{"formula": "amorphous InGaZnO4", "case": "O atom (bonded to 2 In and 2 Zn; 2.72 Å from the defect) at an O vacancy holding one H (charge +1; as H on metal; the missing O was bonded to 3 In and 1 Zn; nearest metals Zn at 1.9 Å, In at 2.0 Å, In at 2.4 Å, In at 2.4 Å and Ga at 3.5 Å)", "xc": "LAK on r2SCAN geometries", "remark": "such values missed their lab check; a learned potential made the glass", "NQCC C_Q for ¹⁷O [MHz]": 1.95}
{"formula": "Ru2Al3", "sg": "I4/mmm", "case": "W on Al's site, the 4e Al site", "xc": "DFT (PBEsol)", "remark": "not checked against measurements", "defect formation energy relative to the lowest-energy W site at the Ru-rich limit where a native defect becomes spontaneous [eV]": 0.57, "defect formation energy relative to the lowest-energy W site at the Al-rich limit where a native defect becomes spontaneous [eV]": 0.57, "E_f − E_f,min for W sites at mid-range chemical potentials [eV]": 0.57}
{"formula": "zinc-blende SiGe", "case": "V_Si–H_i complex, an ordered alloy, charge 0, spin 1/2, about Cs symmetry, nucleus: Si with 4 Ge at 2.40 to 2.41 Å, 6.08 Å from the atom with the most spin, mean of 2 alike", "xc": "PBEsol on HSE06 geometries", "remark": "the isotropic part lacks core polarization", "²⁹Si isotropic hyperfine coupling constant [MHz]": -13.0, "A_dip(²⁹Si) (A∥ = A_iso + 2A_dip) [MHz]": -2.28}
{"formula": "a-HfO2/a-SiO2 between TiN(001) electrodes with 1.7 extra O atoms per nm²", "case": "O atom (bonded to 4 Hf at 2.09 to 2.58 Å; 2.4 Å from the defect's centre; 4.0 Å into the amorphous HfO2 from the electrode's outer plane) at an O vacancy (4.5 Å into the amorphous HfO2 from the electrode's outer plane) in a stack", "xc": "r2SCAN ΔSCF", "remark": "atoms' shifts narrowly missed their lab check; one small model of the interface; a lower structure may be missing", "ΔBE (O 1s, same atom, with defect minus without) [eV]": -0.07}
{"formula": "Tm-doped m-Hf0.5Zr0.5O2 (P21/c), 18.8 cat% Tm, with 4.69% compensating O vacancies", "case": "zero stress, one Hf13Zr13Tm6O61 special quasirandom structure (SQS)", "xc": "DFT (PBEsol)", "remark": "not checked against measurements", "min(a_pc, b_pc, c_pc) [angstrom]": 5.177, "intermediate edge length of the pseudocubic cell [angstrom]": 5.204, "maximum pseudocubic lattice parameter [angstrom]": 5.320}
{"formula": "scission of Si3H8* into SiH3SiH2SiH2* and H* on the (011) face of PtSi terminated by Si (axes b < a < c)", "xc": "rev-vdW-DF2", "remark": "this method missed its lab check", "forward barrier E_a,fwd, referenced to the adsorbed reactant [eV]": 0.29, "E_TS relative to the gas-phase reactant [eV]": -0.20}
{"formula": "an SnS-type monolayer of GeS", "case": "at -2% strain along the zigzag axis with the other axis held, relaxed from a polar start", "xc": "HSE06 on r2SCAN+rVV10 geometries", "remark": "not checked against measurements", "2D polarization (in-plane) [pC/m]": 566, "cation effective charge over the full polar displacement [e]": 4.1}
{"formula": "pair of neutral K and Y atoms in vacuum", "case": "lowest-lying state found, measured from the free-atom dissociation limit", "xc": "scalar-relativistic ωB97M-V", "remark": "not checked against measurements", "potential energy of interaction with the atoms 0.25 Å apart [eV]": 8047.4, "potential energy of interaction with the atoms 0.3 Å apart [eV]": 5286.9, "potential energy of interaction with the atoms 0.35 Å apart [eV]": 3688.1, "potential energy of interaction with the atoms 0.4 Å apart [eV]": 2599.8, "potential energy of interaction with the atoms 0.45 Å apart [eV]": 1844.5, "potential energy of interaction with the atoms 0.5 Å apart [eV]": 1349.9}